PBEsol run on AlF₆In₂ (space group C2/m, monoclinic) finished: lowest q = 0 optical phonon frequency ν_opt (minus sign if imaginary) = 71.75 cm^-1
HSE06 run on S₃Zr (space group P2₁/m, monoclinic), Co replacing S (site 1 of 3), site fraction 1/24 (remark: doubtful) finished: theoretical largest spacing between adjacent energy levels near the Fermi level = 0.529 eV [measured: undoped S3Zr (ZrSe3 type, P21/m): optical gap = 2.08 eV (single crystal, indirect exciton gap, E perpendicular to b, optical absorption)]
HSE06 run on HfTa3C2As2 (space group P3m1) (remark: doubtful: it includes the strain energy of another functional's geometry) finished: formation energy = -0.86 eV per atom
HSE06 run on AlAu₂GaY (space group P4/nmm, tetragonal), neutral Ga-site vacancy, 30 atoms per supercell finished: density of states N(E) averaged over approximately E_F ± 0.4 eV = 0.374 states/eV per atom
r²SCAN run on Ge₄Hf₃Ni₄Zr (space group Pm, monoclinic) finished: formation energy = -0.79 eV per atom
r2SCAN+D3(BJ)-ATM run on CuRb₂S₄Ta (space group Fddd, orthorhombic), neutral Rb-site vacancy, 32 atoms per supercell finished: M_tot per cell = 0.988 μB, maximum local spin moment = 0.121 μB
HSE06 run on AlInS₂ (space group C2, monoclinic), (100) face, t_film = 15.0 Å (remark: doubtful: it includes the strain energy of another functional's geometry) finished: surface formation energy = -0.01 J/m^2
AM05 run on K2IClF2 (space group I4mm) finished: theoretical band gap E_g = 1.56 eV